Computed values

| formula | symmetry | case | functional | remark | result | measured |
|---|---|---|---|---|---|---|
| IrCoPb2 | P4/mmm | - | WC | - | net spin moment 0.38 Bohr magnetons per atom | - |
| CrNiGe | P63/mmc | - | mBEEF | not the ground state; doubtful | E_form -0.24 eV per atom | - |
| cadmium monosulfide | P3m1 | - | GW (G0W0@r²SCAN) | - | theoretical Eg 2.01 eV | CdS (P63mc): band gap = 2.4 eV (295 K) |
| Mo2RhPt | Cmmm | +2.25% shear strain between [100] and [010] | WC | - | theoretical Eg 0.00 eV | - |
| Sr3GeS | Pm-3m | - | r²SCAN | - | E_form -1.06 eV per atom | - |
| InGaWO6 | P-31c | - | HSE | - | theoretical minimum direct band gap 4.217 eV | - |
| Co6PtNi | C2/m | -2.4% uniaxial strain along [100] | PBEsol+DMFT | - | largest persistent d-electron local moment in the paramagnet 0.890 μ_B; max. instantaneous d moment 1.651 μ_B; quasi-particle mass in units of the bare band mass 2.347 | - |
| B1 aluminium nitride | - | - | r²SCAN | - | electron effective mass m* 0.40 m_0 | - |